LiAsF6 (space group C2/m); r2SCAN (remark: doubtful); directionally averaged hole effective mass (harmonic mean): 3.805 m_e
H1 I1 K2 Se1 (space group No. 11); r2SCAN+D3(BJ)-ATM; directionally averaged hole effective mass (harmonic mean): 1.518 m_e; highest phonon frequency at q = 0 for the cell used in the calculation: 2363 cm-1
Li1 Mg2 N1 Te1 (space group No. 123); r2SCAN; directionally averaged hole effective mass (harmonic mean): 0.407 m_e
B3 N2 P1 (space group No. 21); mTASK; directionally averaged hole effective mass (harmonic mean): 0.359 m_e